{"compound": "arsenic–cesium neutral-atom pair in isolation", "system": "energies in the center-of-mass system, collision at zero impact parameter, lowest state found", "method": "scalar-relativistic LDA", "remark": "not checked against measurements", "classical turning point at 1000 eV [angstrom]": 0.673, "classical turning point at 3000 eV [angstrom]": 0.4741}
{"compound": "α-Al2O3", "space_group": "R-3c", "system": "vanadium (V, which isn't a vacancy) on Al's site", "method": "HSE06", "remark": "this method missed its lab check on levels", "300 K emission peak width (FWHM) for capture of a VBM hole by the -1 charge state [eV]": 0.77}